ordered W$_{0.375}$Mo$_{0.625}$N [P$\bar{6}$m2], external pressure of 8 GPa by r²SCAN+rVV10 => density of states N(E) averaged over approximately E$_F$ ± 0.4 eV 0.352 states/eV per atom
Sn2Si5Ge [P3m1] by r²SCAN => mean atomic volume 23.8 A^3/atom
bct Sn [I4/mmm] by PBE+rVV10L => density of states N(E) averaged over approximately E$_F$ ± 0.2 eV 0.519 states/eV per atom, mean carrier speed at the Fermi energy 15.69 10⁵ m/s
ordered Ge$_{0.25}$Si$_{0.75}$O$_2$ [Cmmm], (001) in-plane biaxial strain of +0.8% by GLLB-SC => hole conductivity effective mass (directional harmonic mean) 1.413 m_e
tetragonal BaTiO$_3$, shear strain of +3.6% between the [110] and [001] directions by PBE0 (remark: doubtful: the cells may differ in a second way, such as a distortion that only some of them made, so their differences needn't come from the stated change) => calculated min. direct gap 4.737 eV; vs experiment: unstrained BaTiO3 (tetragonal, P4mm): smallest direct gap = 3.13 eV (single crystal, 298 K, from k^2 extrapolation, optical absorption edge)
O6 Pb1 Sr1 Ti2 [Pmm2], external pressure of 16 GPa by GGA-PBE => mean atomic volume 11.5 A^3/atom
CrTaO4 [I41md], spins ferromagnetic by GGA-PBE => highest spin moment of any atom 3.006 μB
ordered Ba$_{0.5}$Ca$_{0.5}$HfO$_3$ [P4/mmm] by GGA-PBE (remark: doubtful) => mean nearest-neighbor separation 2.231 Å, cell length c 8.300 Å, ⟨d$_{NN}$⟩ (Hf site, 6-fold coordination) 2.076 Å
O3 Sr1 Zr1 [P4mm] by GGA-PBEsol => enthalpy of formation -3.37 eV per atom; vs experiment: O3 Sr1 Zr1 (Pnma): formation enthalpy = -1778.2 kJ/mol (298 K)
Mn1 O1 [I$\bar{4}$m2] by HSE => highest spin moment of any atom 3.799 μB; vs experiment: Mn1 O1 (Fm-3m): ordered moment = 4.79 μB (for Mn)
Ag1 Al1 S1 Se1 [R3m], (0001) in-plane biaxial strain of +1.5% by GGA-PBEsol => mean atomic volume 23.3 A^3/atom
SnGeO4 [P-421m] by GGA-PBEsol => calculated bandgap energy 0.98 eV
Ni1 Pt3 Si4 [Pm], (001) in-plane biaxial strain of +2% by GGA-PBE => d$_{max}$ from Ni to its first coordination shell 2.880 Å, lattice strain perpendicular to the (001) planes -1.926 %
Al4P3As [R3m] by PET-MAD-S 1.6 (machine-learned potential) => B$_0$ 76 GPa
Ga1 Ni2 Y6 [Immm] by GGA-PBE => mean atomic volume 24.8 A^3/atom
Ca1 Hf1 O6 Pb1 Sr1 [F$\bar{4}$3m] by SevenNet-l3i5 (machine-learned potential) => mean atomic volume 14.7 A^3/atom